Q: What does r2SCAN+U give for Sc2V7O10 (scandium vanadium oxide) [P-1]?
A: The density is 5.00 g/cm³.

Task: estimate the r2SCAN+rVV10 result for BrNTa [Pmmn].
Answer: energy of formation -1.18 eV/atom

Task: estimate the r2SCAN result for NSbSm2 [P4/nmm].
Answer: density 7.42 g/cm³, energy above competing phases 35 meV/atom and states at Fermi level 0.10 per eV per atom

Task: estimate the PBEsol, quasi-harmonic to first order result for V3RuP4 (vanadium ruthenium phosphide) [Cmce].
Answer: mean linear thermal expansion at 300 K by PBEsol 8.3 10⁻⁶/K, mean linear thermal expansion from 300 to 1000 K by PBEsol 9.4 10⁻⁶/K and mean Grüneisen parameter at 300 K by PBEsol 1.71